Calculated properties

HSE06 ΔSCF gives a Si atom (bonded to 4 Si at 2.33 to 2.34 Å; 2.6 Å from the defect's centre; 8.9 Å into the Si from the other interface) at interstitial H (charge -1; 9.0 Å into the Si from the interface) in a stack of SiO2/Si(001) stack compressed biaxially by 1.5% (remark: atoms' shifts narrowly missed their lab check; one small model of the interface; the frozen core made Si's shifts 12% too large in test molecules) a ΔBE (Si 2p, same atom, with defect minus without) of -0.59 eV.